SiSn [Cm, no. 8], at 3 GPa; hybrid DFT (HSE06) (remark: doubtful); calculated minimum direct energy gap 0.491 eV
CaNaTeI [R3m, no. 160]; DFT (PBEsol); calculated minimum direct energy gap 2.579 eV
PtAs2 [C2/c]; hybrid DFT (HSE06); calculated minimum direct energy gap 1.459 eV
WTa2O8 [Cm, no. 8], +0.75% biaxial strain in the (001) plane; hybrid DFT (HSE06); calculated minimum direct energy gap 3.548 eV; strain energy Es 2.552 meV atom⁻¹; mean in-plane stress σ∥ (positive = tensile) 3.979 GPa